Calculated properties

crystal	symmetry	system	functional	remark	result	experiment
YScLa2O6	P-3m1	-	SevenNet-0 (machine-learned potential)	without LO-TO splitting	top zone-centre optical mode 555 cm⁻¹	-
BiSbSTe2	R3m, rhombohedral	-	PBE+D3(BJ)	-	formation energy -0.27 eV/atom	-
Mg2SSe	Cm	-	mBJ	-	theoretical minimum direct energy gap 4.312 eV	-
211 MAX phase Zr2AlC	-	-	PBEsol	-	density of electronic states g(E) within roughly 0.2 eV on either side of the Fermi level 0.331 states/eV per atom	-
AlBN2	P-3m1	at 3 GPa	PBEsol+D3	-	CBM effective mass 0.62 m0	-
RuNi2Ge	Fm-3m	-	PBE	-	cell volume per atom 12.5 A^3/atom	-
B2 ruthenium aluminide	-	-	PBE	-	density of electronic states g(E) within roughly 0.2 eV on either side of the Fermi level 0.813 states/eV per atom; average electron speed at the Fermi level 5.455 10⁵ m/s	-
Li5PS4Cl2	Amm2, orthorhombic	-1% isotropic strain within the (001) plane	PBEsol	-	theoretical minimum direct energy gap 2.658 eV	-
LiBr	F-43m	-	r2SCAN	-	theoretical electronic band gap 5.61 eV	LiBr (rock salt, Fm-3m): band gap = 7.6 eV (mostly low-temperature values)
wurtzite gallium(III) nitride	P63mc, hexagonal	-1.2% isotropic strain within the (11-20) plane	PBE	-	strain energy 3.958 meV atom⁻¹; average of the two in-plane principal stresses (tension taken as positive) -4.401 GPa	-
MgZnSiO4	I212121	+0.5% uniaxial strain along [010]	PBEsol	-	cell volume per atom 11.4 A^3/atom	-
Ti2ZnSn	Pmmm, orthorhombic	at a pressure of 6 GPa	PBE	-	theoretical electronic band gap 0.00 eV	-
ZrCuPb2	P4/nmm, tetragonal	-	PBE	-	cell volume per atom 22.1 A^3/atom	-
Cs2FCl	R-3m, rhombohedral	-	PBE+D3	-	cell volume per atom 36.0 A^3/atom	-
ordered AlTe0.5Se0.25S0.25	P3m1, trigonal	lattice fixed to that of Ga4Te2SeS	PBE+D3	-	theoretical minimum direct energy gap 0.999 eV	-
Nb4VC2N3	P-6m2, hexagonal	uniaxially strained by -1.5% along [11-20]	PBEsol	-	theoretical electronic band gap 0.00 eV	-